[PBE] Ge3N4, (0001)-oriented film, about 8 Å thick: ionization energy = 5.9 eV
[SCAN] hexagonal LiGaGe (P6_3mc), (11-20) facet, 4.2 Å film (remark: doubtful: it includes the strain energy of another functional's geometry): surface energy = 0.8 J/m2